Calculated properties

Compound  Symmetry  Case  Method  Square root of the one-axis MSD of zirconium atoms at 298 K calculated with the r²SCAN functional [angstrom]
MgZr3N  Pm-3m  element: Zr  r2SCAN, harmonic  0.076